{"formula": "vanadium molybdenum silicide (VMo4Si3)", "case": "(101) thin film, thickness: approx. 11 Å, indexing: ordered cell, substitution: W for outermost Mo", "xc": "DFT (r2SCAN)", "work function [eV]": 4.5}
{"formula": "In2AsPS2", "sg": "Pm", "xc": "MN15-L", "density of states within about 0.4 eV of the Fermi energy [states/eV per atom]": 0.085}
{"formula": "hafnium aluminum sulfide (Hf4Al2S)", "sg": "P-1, #2", "xc": "DFT (r2SCAN)", "computed band-gap energy [eV]": 0.0}
{"formula": "antiperovskite Ti3InN", "case": "Fe-for-In substitution, 1 of 8 replaced", "xc": "DFT (r2SCAN)", "remark": "doubtful: the cells may differ in a second way, such as a distortion that only some of them made, so their differences needn't come from the stated change", "ΔE_sub [eV]": -0.1}
{"formula": "sodium chromium selenide (NaCrSe2)", "sg": "R3m, #160", "xc": "hybrid DFT (HSE06)", "computed band-gap energy [eV]": 1.3}
{"formula": "molybdenum phosphide (MoP)", "sg": "P-6m2, #187", "xc": "optB86b-vdW", "density of states within about 0.4 eV of the Fermi energy [states/eV per atom]": 0.413}
{"formula": "D022 VNi3", "sg": "I4/mmm", "xc": "DFT (LDA)", "density of states within about 0.4 eV of the Fermi energy [states/eV per atom]": 0.805}
{"formula": "CaPdGa11 intermetallic", "sg": "P-1, #2", "case": "neutral vacant Ga site (12-fold site), simulation box of 26 atoms", "xc": "DFT (r2SCAN)", "density of states within about 0.4 eV of the Fermi energy [states/eV per atom]": 0.334}
{"formula": "thallium oxide (Tl2O)", "sg": "R-3m, #166", "case": "neutral vacant Tl site (site 2 of 2), simulation box of 24 atoms", "xc": "r2SCAN+rVV10", "net μ_spin per cell [μB]": 1, "largest atomic spin magnetic moment [μB]": 0.165}
{"formula": "Cs2SnHg2Te4", "sg": "C2/m", "case": "(010) surface, 9.4 Å film", "xc": "DFT (PBEsol)", "conduction band minimum below the vacuum level [eV]": 3.3}
{"formula": "CaNi2Ga intermetallic", "sg": "C2/m, #12", "case": "Ti-for-Ca substitution (20-fold site), 1 of 9 replaced", "xc": "BEEF-vdW", "density of states within about 0.4 eV of the Fermi energy [states/eV per atom]": 0.596, "spin polarisation near the Fermi level [%]": 8.14, "net μ_spin per cell [μB]": 1.331, "largest atomic spin magnetic moment [μB]": 0.992}
{"formula": "CaHOF", "sg": "Pmn21", "case": "(100) surface, 5.3 Å film", "xc": "hybrid DFT (HSE06)", "computed direct band gap [eV]": 5.103}